{"compound": "FeCoPt3Ni3", "space_group": "Pmm2", "method": "DFT-PBE", "density [g/cm³]": 13.97, "mean distance to the nearest neighbour [Å]": 2.605, "lattice constant a [Å]": 3.779, "lattice constant b [Å]": 3.782, "lattice constant c [Å]": 7.286, "mean distance from the Fe site to its 12 nearest neighbours [Å]": 2.644}
{"compound": "TiNbGe2Si2", "space_group": "C2", "method": "DFT-PBEsol", "density [g/cm³]": 6.363, "mean distance to the nearest neighbour [Å]": 2.577, "lattice constant a [Å]": 4.875, "lattice constant b [Å]": 8.424, "lattice constant c [Å]": 4.984, "β of the conventional cell [°]": 119.2}
{"compound": "O8 Si1 Sn1 Zr2", "space_group": "Amm2", "method": "DFT-PBEsol", "density [g/cm³]": 5.847, "mean distance to the nearest neighbour [Å]": 1.915, "lattice constant a [Å]": 3.590, "lattice constant b [Å]": 6.695, "lattice constant c [Å]": 10.81, "mean distance from the Si site to its 4 nearest neighbours [Å]": 1.827}
{"compound": "Cu3 Pt7", "space_group": "C2", "method": "DFT-PBE", "density [g/cm³]": 17.49, "mean distance to the nearest neighbour [Å]": 2.703, "lattice constant a [Å]": 9.487, "lattice constant b [Å]": 4.748, "lattice constant c [Å]": 7.131, "β of the conventional cell [°]": 113.1}
{"compound": "Cd1 Se2 Zn1", "space_group": "Cm", "method": "DFT-PBEsol", "density [g/cm³]": 5.536, "mean distance to the nearest neighbour [Å]": 2.491, "lattice constant a [Å]": 7.142, "lattice constant b [Å]": 4.127, "lattice constant c [Å]": 6.834, "β of the conventional cell [°]": 90.00}
{"compound": "RuVO4", "space_group": "Cmmm", "method": "DFT-PBE", "density [g/cm³]": 5.836, "mean distance to the nearest neighbour [Å]": 1.923, "lattice constant a [Å]": 6.574, "lattice constant b [Å]": 6.666, "lattice constant c [Å]": 2.805, "mean distance from the V site to its 6 nearest neighbours [Å]": 1.911}
{"compound": "Pb2CoHgO4", "space_group": "P4/mmm", "method": "DFT-PBEsol", "density [g/cm³]": 9.466, "mean distance to the nearest neighbour [Å]": 2.174, "lattice constant a [Å]": 3.702, "lattice constant c [Å]": 9.444, "mean distance from the Co site to its 4 nearest neighbours [Å]": 1.851}
{"compound": "SrSc2ZrO6", "space_group": "R32", "method": "DFT-PBEsol", "density [g/cm³]": 4.831, "mean distance to the nearest neighbour [Å]": 2.043, "lattice constant a [Å]": 5.626, "lattice constant c [Å]": 13.72, "mean distance from the Zr site to its 3 nearest neighbours [Å]": 1.998}
{"compound": "B2 FeCo", "method": "DFT-PBEsol", "density [g/cm³]": 8.584, "mean distance to the nearest neighbour [Å]": 2.434, "lattice constant a [Å]": 2.811, "mean distance from the Co site to its 12 nearest neighbours [Å]": 2.560, "experimental value": "density = 8.2 g/cm³ (wairauite), a = 2.855 Å (CsCl type (B2))"}
{"compound": "NiAs-type CrTe", "system": "AFM, alternating (101̄0) planes", "method": "DFT-PBE", "density [g/cm³]": 6.609, "mean distance to the nearest neighbour [Å]": 2.820}
{"compound": "Cr1 Na1 O2", "space_group": "C2/m", "method": "DFT-PBE", "density [g/cm³]": 4.274, "mean distance to the nearest neighbour [Å]": 2.110, "lattice constant a [Å]": 5.130, "lattice constant b [Å]": 3.016, "lattice constant c [Å]": 5.650, "β of the conventional cell [°]": 108.0}
{"compound": "B1 Hf1 W1", "space_group": "P3m1", "method": "DFT-PBEsol", "density [g/cm³]": 14.34, "mean distance to the nearest neighbour [Å]": 2.226, "lattice constant a [Å]": 3.141, "lattice constant c [Å]": 5.059, "mean distance from the B site to its 6 nearest neighbours [Å]": 2.255}
{"compound": "Co1 F4 Li1", "space_group": "I4₁/amd", "method": "DFT-PBE", "density [g/cm³]": 3.048, "mean distance to the nearest neighbour [Å]": 1.842, "lattice constant a [Å]": 6.416, "lattice constant c [Å]": 7.511, "mean distance from the Co site to its 4 nearest neighbours [Å]": 1.827}
{"compound": "AgInCr2O8", "space_group": "I-4", "method": "DFT-PBE", "remark": "doubtful", "density [g/cm³]": 5.276, "mean distance to the nearest neighbour [Å]": 1.789, "lattice constant a [Å]": 4.960, "lattice constant c [Å]": 11.63, "mean distance from the Cr site to its 4 nearest neighbours [Å]": 1.676}
{"compound": "Ba1 O3 W1", "space_group": "Pm3̄m", "method": "DFT (r2SCAN)", "density [g/cm³]": 9.229, "mean distance to the nearest neighbour [Å]": 2.193, "lattice constant a [Å]": 4.050, "mean distance from the W site to its 6 nearest neighbours [Å]": 2.025}
{"compound": "Co1 Fe1 Pd2", "space_group": "I4̄m2", "method": "DFT-PBE", "density [g/cm³]": 10.03, "mean distance to the nearest neighbour [Å]": 2.673, "lattice constant a [Å]": 3.796, "lattice constant c [Å]": 7.531, "mean distance from the Pd site to its 12 nearest neighbours [Å]": 2.677}